Calculated properties

formula & space group & system & method & remark & E − E(P3m1 order, 27% unlike pairs) [meV atom⁻¹] \\
\hline
Ti3ZrBi2P2 & P-6m2 & P3m1 order with 23% unlike pairs & HSE06 & doubtful: it includes the strain energy of another functional's geometry & 2.242 \\